We ran ωB97M-V//r2SCAN+rVV10 on the reaction O-AlMe2* + N2H4 → O-AlMe(NHNH2)* + CH4 (co-reactant's ligand exchange; following O-H* + AlMe3 → O-AlMe2* + CH4; the grafted Al is bonded to one O and one OH of the surface) on α-cristobalite SiO2(101) with 4.9 single Si-OH groups per nm² (cell cross-section 1.63 nm² parallel to the surface) (remark: r2SCAN+rVV10 missed its lab check on barriers) and found that its transition-state energy relative to the adsorbed state is 1.06 eV, its energy of the transition state above the separated reactants is -0.01 eV and its E_b,rev referenced to the adsorbed products is 0.63 eV.

When the reaction SiH2Cl2(g) → SiHCl2* + H* (dissociative adsorption) at the two atoms of the upper terrace's last dimer (bare Si and bare Si) on otherwise H-covered Si(001)-2×1 with rebonded SB steps (4.73 nm² cell) is calculated with HSE06-D3(BJ)//r2SCAN+rVV10 (remark: r2SCAN+rVV10 missed its lab check on barriers), the transition-state energy relative to the adsorbed state is 0.18 eV, the energy of the transition state above the separated reactants is -0.29 eV, the E_a,rev is 2.22 eV and the ΔE‡_overall, largest rise from any state to a subsequent one is 0.18 eV.

We ran optB88-vdW//r2SCAN+rVV10 on the reaction MoCl4* + H2 → MoHCl3* + HCl on AlN(0001) terminated by 75% Al-NH2 and 25% Al-NH3, following the surface step N-H(s) + MoCl5 → N-MoCl4(s) + HCl (cell footprint 1.00 nm²) (remark: not checked against measurements; the polar slab has an unscreened field; the precursor's own reaction is doubtful) and found that its ΔE‡ (from the adsorbed state) is 1.29 eV, its saddle-point energy relative to the isolated reactants is 1.27 eV, its reaction energy to the adsorbed products, relative to the separated reactants is 0.65 eV, its ΔE_rxn (separated reactants → separated products) is 1.13 eV and its energy cost of desorbing the volatile by-product is 0.48 eV.

When the reaction Ru(tmm)(CO)3 → Ru(tmm)(CO)2* + CO (Ru(tmm)(CO)3 = tricarbonyl(trimethylenemethane)ruthenium) on β-Si3N4(0001) with 6.0 OH and 6.0 NH per nm² (1.50 nm² cell) is calculated with r2SCAN+rVV10 (remark: this method missed its lab check on barriers; the slab has a lower form), the ΔE‡ (from the adsorbed state) is 1.80 eV and the saddle-point energy relative to the isolated reactants is 1.13 eV.

We ran RPBE//r2SCAN+rVV10 on the reaction SiH2Cl* + H* → SiH2* + HCl(g) (elimination from an adsorbed fragment; the group's Cl leaves with the other site's H, and its Si atom bonds to that site) at two neighbouring top atoms (C-SiH2Cl and C-H) on otherwise H-covered 4H-SiC(000-1) (0.98 nm² cell) (remark: not checked against measurements) and found that its energy barrier is 2.69 eV and its reverse activation barrier E_a,r with respect to the adsorbed products is 0.35 eV.

We ran rev-vdW-DF2//r2SCAN+rVV10 on the reaction SiHCl3(g) → SiHCl2* + Cl* (dissociative adsorption) at the two atoms of one dimer (bare Si and bare Si) on hydrogen-covered Si(001)-(2×1) surface, apart from the reaction site, with one antimony atom directly underneath that site (cell cross-section 2.36 nm² parallel to the surface) (remark: r2SCAN+rVV10 missed its lab check on barriers; a lower path may exist) and found that its transition-state energy relative to the adsorbed state is 0.31 eV, its energy of the transition state above the separated reactants is -0.08 eV, its E_a,rev is 1.40 eV and its ΔE‡_overall, largest rise from any state to a subsequent one is 0.31 eV.

When the reaction Al-O + HF → Al-F + H-O of one molecule with one Al-O bond in Al2O3 (amorphous) (one scissile bond of 1.88 Å selected for a low-lying transition state, with 5 O around the target Al and 3 Al around the leaving O, whose other bonds are at 94° and 131° to it) is calculated with PBE0-D3(BJ) on r2SCAN+rVV10 geometries (remark: barely checked against measurements; a learned potential made the glass; other bonds change too; probably about 0.2 eV too low, to judge by coupled cluster on molecules; the search is unsure in glasses with a metal; includes the molecule's move from another atom, where it may react more easily; next to no barrier is left with zero-point energy), the E_TS − E(lowest state of the molecule beside the bond) is 0.04 eV.

When the reaction SiH4(g) → SiH3* + H* (dissociative adsorption; SiH3 goes to the Si atom and H to the Ge atom) at the two atoms of one dimer (bare Si and bare Ge) on clean (2×1)-reconstructed Si0.5Ge0.5(001) under −2.0% epitaxial strain, matched to Si (cell cross-section 2.36 nm² parallel to the surface) is calculated with rev-vdW-DF2//r2SCAN+rVV10 (remark: r2SCAN+rVV10 missed its lab check on barriers; one random arrangement of the alloy), the transition-state energy relative to the adsorbed state is 0.58 eV, the energy of the transition state above the separated reactants is 0.30 eV, the E_a,rev is 1.88 eV and the ΔE‡_overall, largest rise from any state to a subsequent one is 0.58 eV.